Computed values

r2SCAN meta-GGA predicts that RuS₂ (P3̄m1) (remark: doubtful: it includes the strain energy of another functional's geometry) has a relative energy (pyrite phase = 0) of 400.0 meV atom⁻¹.
PET-MAD-S 1.6 (machine-learned potential) predicts that ZnSe₂ (P6₃/mmc) (remark: doubtful: it includes the strain energy of another functional's geometry) has a relative energy (pyrite phase = 0) of 339.2 meV atom⁻¹.
rSCAN gives PtAs₂ (P3̄m1) (starting from the C2/m structure) (remark: doubtful: it includes the strain energy of another functional's geometry) a relative energy (pyrite phase = 0) of 391.5 meV atom⁻¹.